compound, symmetry, case, method, remark, result
monoclinic I2NbSeTe, C2/m, "freestanding sheet, 2 layers", MACE-MPA-0+D3(BJ) (machine-learned potential), -, cleavage energy 0.44 J m⁻²
monoclinic S6Sc5Y, C2/m, -, HSE06, -, electronic DOS in a window of about ±0.4 eV centered on the Fermi energy 0.426 states/eV per atom
orthorhombic C2HfN5Zr6, Imm2, "B at the N position (site 4 of 5), 1 in 10", PBEsol, doubtful: two programs disagree under PBEsol, substitutional energy 2.78 eV
orthorhombic Si3Ta5, Fmmm, -, r2SCAN+rVV10+SOC, -, electronic DOS in a window of about ±0.4 eV centered on the Fermi energy 0.342 states/eV per atom
YScPd2Ga2, P-3m1, "(11-20) surface, 8.8 Å film", LDA, -, electronic DOS in a window of about ±0.2 eV centered on the Fermi energy 0.870 states/eV per atom
tetragonal Pt14RhW, P4/mmm, "neutral Pt vacancy (site 2 of 5), 32-atom cell", r2SCAN, -, electronic DOS in a window of about ±0.4 eV centered on the Fermi energy 1.164 states/eV per atom
monoclinic Ge4NbTa2VZr4, C2/m, -, r2SCAN, -, mass density 8.836 g cm⁻³; nearest-neighbor distance averaged over all atoms 2.730 angstrom; lattice parameter along the a axis 5.418 angstrom; unit cell dimension b 14.87 angstrom; cell parameter along the c axis 5.419 angstrom; cell angle beta (conventional cell) 91.05 °
cubic AuBi(110) slab, Fm-3m, 14.4 Å film, v2-sregTM, -, calculated band gap E_g 0.00 eV
cubic CuRuZn2(110) slab, Fm-3m, 6.2 Å film, HSE06, -, vacuum work function 4.74 eV
Cu14ZnGe, Amm2, -, HISS, -, electronic DOS in a window of about ±0.4 eV centered on the Fermi energy 0.213 states/eV per atom
rhombohedral C4HfNbTa2(11-20) slab, R3m, 4.8 Å film, HSE06, doubtful: it includes the strain energy of another functional's geometry, surface formation energy 3.79 J m⁻²
trigonal Hf2S5Se3Sn2, P3m1, "neutral S vacancy (site 5 of 5), 48-atom cell, from the pure elements", PET-OMat-S (machine-learned potential), doubtful: it includes the strain energy of another functional's geometry, formation energy 3.61 eV